First-principles data

The reaction H* + H* → H2(g) (recombinative desorption) at two neighbouring atoms of a step's edge (Si-H and Si-H) on H-covered Si(001)-2×1 with unrebonded SB steps (4.73 nm² cell) was studied in transition-state theory on HSE06-D3(BJ)//r2SCAN+rVV10 (remark: r2SCAN+rVV10 missed its lab check on barriers; a spin crossing wasn't calculated), where its lg(k/s⁻¹) at 400 °C equals -3.6, its lg(k/s⁻¹) at 600 °C equals 0.5, its lg(k/s⁻¹) at 800 °C equals 3.0 and its lg(k/s⁻¹) at 1000 °C equals 4.8. Within r2SCAN+rVV10, the tetragonal (P42/nmc) phase of HfO2 doped with Al on 6.25% of cation sites, with 1.56% of the O sites vacant for charge compensation (clamped to the polar phase's (111) plane at +3% biaxial strain, in its own lowest orientation, one quasi-random Hf30Al2O63 cell) (remark: the tetragonal cell is distorted, and is tetragonal only on average) is found to have an effective number of nearest neighbors of Al of 4.6, a mean Al bond length of 1.859 Å, an effective number of nearest neighbors of Hf of 6.3, a mean Hf bond length of 2.121 Å, an effective number of nearest neighbors of O of 3.1 and a mean O bond length of 2.100 Å. Within DFT (r2SCAN), the B_{Si}–Cu_{i} pair in quartz (SiO2) in #154 (charge 0, C1 symmetry, local vibrational mode: the highest of 4, mostly of atoms other than the defect's B, in a phonon gap) is found to have a squared amplitude of the normalised mass-weighted eigenvector on one O atom at a distance of 1.51 Å from the defect B of 0.35, a squared amplitude of the normalised mass-weighted eigenvector on one O atom at a distance of 1.54 Å from the defect B of 0.19, a mode kinetic energy fraction on the top contributor of 3 nearby Si atoms of 0.13, a mode kinetic energy fraction on the 2nd-largest contributor of 3 nearby Si atoms of 0.07, a squared amplitude of the normalised mass-weighted eigenvector on one O atom at a distance of 1.43 Å from the defect B of 0.07 and a squared amplitude of the normalised mass-weighted eigenvector on one O atom at a distance of 1.42 Å from the defect B of 0.05. Within hybrid DFT (HSE06), a Ga dangling bond (backed by three N) with added H near the interface of Al2O3 on Al0.25Ga0.75N(0001) (0.8 Å into the Al0.25Ga0.75N from interface 1, the Ga face, (0001), of Al0.25Ga0.75N against Al2O3) (remark: one site in one model; a lower structure may be missing; not checked against measurements) is found to have an E_bind of H (isolated-atom reference, positive = stable against loss of the atom), same charge 0 with and without the atom of 3.23 eV, a binding energy relative to an isolated H atom with the Fermi level at midgap of Al0.25Ga0.75N (positive = bound) of 2.09 eV and a H binding energy E_b (free-atom reference, positive if bound, E_F at the Al0.25Ga0.75N CBM) of 2.93 eV. Within one-shot HSE06 on r2SCAN+rVV10 orbitals and geometries, a free-standing (100) film of 6 cation layers cut from α-PbO2-type (Pbcn) SnO2 (indexed on a 4.7 × 5.7 × 5.2 Å cell, bare) (remark: not checked against measurements; the k-mesh can miss a band edge) is found to have an average ionization potential of the two surfaces of 9.13 eV. a perovskite SrTiO3 supercell of 8 formula units with 2 Sr replaced by Y and another 1 Sr removed (lowest arrangement found, stress-free, space group Pmm2, pseudocubic axes a ≤ b ≤ c) was studied in DFT (PBEsol) (remark: not checked against measurements; the cell is polar, so this may be a frozen ferroelectric's response; omits the quantum motion that keeps real SrTiO3 non-polar; includes local shifts around the defects), where its ionic polarization P_ion (nominal charges) equals 42.7 μC/cm². Within DFT (r2SCAN), an In atom (bonded to 5 O; 3.88 Å from the defect) at interstitial H (charge -1; as H on metal; nearest metals Zn at 1.7 Å, Zn at 1.8 Å, In at 2.2 Å, Zn at 3.3 Å and Zn at 3.3 Å) in a-InZnO (In:Zn = 1:1) (remark: such values missed their lab check, which had only other elements; a learned potential made the glass; usually not the lowest form at this charge; includes a lasting rearrangement of the glass; the sign means little, as η is near 1) is found to have a ¹¹⁵In quadrupole coupling C_Q (eQV_zz/h) of -103 MHz and an EFG asymmetry parameter η of 0.90. Within optB88-vdW//rev-vdW-DF2, the reaction Ru(C2H5)Cp(CO)2* + O* → Ru(cyclo[CCHCHCHCH])(C2H5)(CO)2* + OH* on Ru(0001) (remark: this method puts whole depositions too far uphill; a ligand is bound by another atom than usual) is found to have a reaction energy with each species adsorbed separately of -0.75 eV. Within hybrid DFT (HSE06), the Al_{Ga}–Va_{O} pair in InGaZnO4 in #10 (with its cations ordered, on the O site with 1 Ga + 3 In neighbours at a mean 2.15 Å, net spin 0 μB at charge +2 and 1 μB at charge +1) (remark: one charge is never the lowest (negative U); the pair isn't bound at some charges) is found to have a trap level E_t − E_v (2+/+) of 2.88 eV and a trap depth E_c − E_t (2+/+) of 0.14 eV. Within r2SCAN-D4//ωB97X-D3(BJ), the gas-phase dissociative ionization e⁻ + GaMe(NH2) → GaMe + NH2⁺ + 2 e⁻ (remark: not checked against measurements) is found to have a thermodynamic threshold energy at 0 K of 13.26 eV. gaseous Rh(SiH3)(CO)3⁺ (doublet, cation of: tricarbonyl(silyl)rhodium) was studied in ωB97X-D3(BJ), where its highest CO ligand spin population (Hirshfeld) equals 0.09. Bis(ethylcyclopentadienyl)ruthenium adsorbed on a full inhibitor layer of ethanol (bound by EtOH + OH* → C2H5O* + H2O; 5.9 per nm²), less one molecule per cell, on amorphous HfO2 with 6.7 OH per nm² (1.19 nm² cell) was studied in r2SCAN+rVV10 (remark: not checked against measurements; one patch of a glass that a learned potential made), where its non-dissociative adsorption energy (negative if bound) equals -0.90 eV. Within r2SCAN+rVV10, the reaction Mo(CO)6 → Mo(CO)5* + CO at a full inhibitor layer of 1-octanethiol (bound by OctSH + OH* → C8H17S* + H2O; 4.5 per nm²), less one molecule per cell, on amorphous Al2O3 with 7.2 OH per nm² (1.11 nm² cell) (remark: not checked against measurements; from a constrained structure, not a true saddle; one patch of a glass that a learned potential made; the slab has a lower form) is found to have an apparent barrier (transition state vs. separated reactants) of 3.81 eV and a surface reaction barrier starting from the adsorbed state of 4.29 eV. Within ωB97M-V//ωB97X-D3(BJ), the gas-phase ligand exchange RuCp2 + AlCl3 → RuCpCl + AlCpCl2 (remark: not checked against measurements) is found to have a relative enthalpy ΔH of the singlet TS in step 1 of 2 at 298 K (separated reactants as zero) of 65.4 kJ mol⁻¹. Within B2GP-PLYP-D3(BJ)//ωB97X-D3(BJ), the gas-phase ion-pair formation e⁻ + CH2(SiMe3)2 → (CH3)3SiCH2Si(CH2)(CH3)2⁺ (rearranged) + H⁻ + e⁻ (parent molecule: bis(trimethylsilyl)methane) (remark: not checked against measurements) is found to have a thermodynamic threshold energy at 0 K of 9.52 eV. Within DFT (r2SCAN), an O atom (bonded to 3 In and 1 Ga at 2.02 to 2.22 Å) in a-InGaZnO (In:Ga:Zn = 3:1:2) (defect-free, quenched sample 3) (remark: such values missed their lab check; a learned potential made the glass) is found to have a ¹⁷O quadrupole coupling constant (C_Q) of -1.63 MHz and an EFG asymmetry parameter η of 0.76.